DFT results

- Pt₂RhSr₆ (space group P3̄1m, No. 162): r2SCAN total DOS at the Fermi energy calculated with SOC 0.47 per eV per atom
- Na3MnPu3S8 (space group R-3m): r2SCAN total DOS at the Fermi energy calculated with SOC 0.79 per eV per atom